Computed values

[PBE0@PBE] Sn3N4 [I-43d]: calculated band gap = 1.06 eV [experiment: Sn3N4 (γ, spinel, Fd-3m): band gap 1.6 eV (direct, approximate)]
[r²SCAN] chalcopyrite AgGaSe2 [I-42d]: calculated band gap = 0.84 eV [experiment: band gap 1.8 eV (chalcopyrite, 298 K)]
[PBE0@PBE] BaSrHf2O6 [Pmm2]: calculated band gap = 6.10 eV
[GGA-PBEsol] tantalum vanadium molybdenum selenide (TaV₂MoSe₆) [R3, rhombohedral], biaxial ε_∥ = +2.25%, (0001) plane (remark: doubtful): calculated band gap = 0.00 eV
[GGA-PBE] silver chromium titanium sulfide (AgCrTiS₄) [P2/m, monoclinic]: calculated band gap = 0.00 eV
[HSE06@PBE] SnWO5 [I4mm], at 1.5 GPa: calculated band gap = 3.93 eV
[rVV10] molybdenum tin sulfide (MoSn₄S₁₀) [P-3m1, trigonal], under 2 GPa: calculated band gap = 0.00 eV
[GGA-PBEsol] tetragonal diruthenium trisilicide: calculated band gap = 0.37 eV [experiment: band gap 0.44 eV (high-temperature, thermal gap)]
[HSE] zirconium titanium iodide (ZrTiI₈) [C2, monoclinic], -1.5% biaxial strain parallel to (100), zero out-of-plane strain: calculated band gap = 1.92 eV
[revPBE+D3(BJ)] zinc lead oxide (ZnPb₃O₄) [P4mm, tetragonal], uniaxially strained by -0.5% along [100]: calculated band gap = 1.34 eV
[r²SCAN] Zr2GeSiO8 [Cmmm]: calculated band gap = 1.78 eV
[GW (G0W0@PBE)] BaSrHfTiO₆ [Pmm2, orthorhombic]: calculated band gap = 4.27 eV